Calculated properties

Sc₆Co₄NiPd (space group I4/mmm) by hybrid DFT (HSE06) => volume 17 Å³ per atom
WZnAl₂ (space group I4/mmm) by r2SCAN+SOC => volume 15 Å³ per atom
BaSrSi (space group F-43m) by MS2 => volume 40 Å³ per atom
Sr₂ZnSi (space group Amm2) by hybrid DFT (HSE06) => volume 30 Å³ per atom